Simulation summary

- Sc3Au2Zn3 (P-62m): r2SCAN+SOC E_form -0.57 eV per atom
- Cr2Ta2C3 (#12): SevenNet-l3i5 (machine-learned potential) E_form -0.32 eV per atom
- Au2Al (P21/m): PET-OMAD-S (machine-learned potential) E_form -0.34 eV per atom; vs experiment: Au2Al (γ): formation enthalpy -104.7 kJ/mol
- YRhAu2 (#139): DFT (LDA) (remark: doubtful: it includes the strain energy of another functional's geometry) E_form -0.67 eV per atom
- Ti3Sn (#223): SCAN+rVV10 E_form -0.39 eV per atom
- HfV3C2N2 (#156): r2SCAN-L (remark: doubtful: it includes the strain energy of another functional's geometry) E_form -0.74 eV per atom
- Ni2Ga2Sn (#164): SCAN+rVV10 E_form -0.28 eV per atom
- Bi2LuO4F (C2/m): DFT-r2SCAN E_form -2.27 eV per atom
- Ca2AuSi (Fm-3m): DFT-r2SCAN E_form -0.59 eV per atom
- Nb4CuGaC2 (#187): DFT-r2SCAN E_form -0.47 eV per atom
- RbAu3S2 (#164): MS1 E_form -0.48 eV per atom
- CdSc2Ag (#123): WC E_form -0.35 eV per atom
- Hf6Te3Se (Amm2): r2SCAN+D3(BJ) E_form -0.80 eV per atom
- Zn5S2SeTe2 (#160): DFT-r2SCAN E_form -0.73 eV per atom
- AgAsO3 (#12): DFT-HSE06 E_form -0.90 eV per atom
- CaGe2Zn2 (#139): DFT-HSE06 E_form -0.34 eV per atom